DFT results

LaRhF6 (R-3); AM05 (remark: doubtful: it relaxed to a cell whose proportions differ from the given one's by over 8%); V/N: 15.2 A^3/atom
TaW2MoP4 (P-6m2); DFT-PBEsol; elastic stiffness coefficient c33: 502.3 GPa; elastic stiffness coefficient c44: 199.0 GPa; ν (Hill average): 0.252; vL (polycrystal): 6.277 km s⁻¹; transverse acoustic velocity vT in polycrystalline form: 3.616 km s⁻¹; Debye temperature derived from elastic moduli: 490.2 K
Sn4ZrS4Se6 (P3m1); rVV10; direction-averaged hole mass mh (harmonic mean): 0.646 mₑ; Hill shear modulus: 18.67 GPa; Young's modulus E in the Hill approximation: 47.62 GPa; elastic stiffness coefficient c11: 103.5 GPa; elastic stiffness coefficient c12: 29.18 GPa
ZrV2S2Se4 (C2/m); r2SCAN+rVV10; volumetric mass density: 4.989 g/cm3; average distance from each atom to its closest neighbor: 2.457 angstrom; cell length a: 13.61 angstrom; lattice parameter b: 3.478 angstrom; c: 8.479 angstrom; lattice angle β of the conventional cell: 108.1 deg